Calculated properties

| Formula | Symmetry | System | Method | Result |
|---|---|---|---|---|
| tetragonal N2 Nb1 Ti1 | P4/mmm | in the HfTiN2 lattice | PBEsol | average DOS within approximately ±0.2 eV of the Fermi level 0.488 states/eV per atom; average v_F 7.546 10⁵ m/s; G_H 152.7 GPa; polycrystalline Young's modulus (Hill) 382.1 GPa; C11 449.8 GPa; C12 205.8 GPa |
| monoclinic S2 Te2 W1 Zr1 | Pm | uniaxially strained by +2.4% along [010], zero transverse strain | PBE+D3(BJ) | calculated band-gap energy 0.00 eV |